DFT results

InSn3Sb in C2/m, No. 12, element: Sn / r2SCAN+rVV10, calibrated / IS (119Sn) 2.02 mm/s